Calculated properties

crystal & symmetry & case & functional & mean density of states in a window of roughly ±0.2 eV centred on E$_F$ [states/eV per atom] \\
\hline
Ag & Fm-3m & (110) surface, 13.2 Å film & DFT-PBE & 0.281 \\